Computed values

PBEsol predicts that Ti5Pd25Te8(001) (I4/m) has an electron work function of 4.43 eV.

r²SCAN gives ZnAlReO3N(001) (P-4m2) an E_vac − E_VBM of 4.12 eV.

r2SCAN+rVV10 gives Li2TlMgSbSe4 (Cm) a modulus of rigidity (G) of 14 GPa and a Young's modulus of 37 GPa.

r²SCAN gives In2Ti5O12 (C2/m) a magnetic moment of 0.00 Bohr magnetons per atom.